Simulation summary

Within HSEsol, β-lead(II) fluoride is found to have a formation enthalpy of -2.38 eV per atom. Experiment gives it a formation enthalpy of -161.6 kcal/mol (β, 298 K).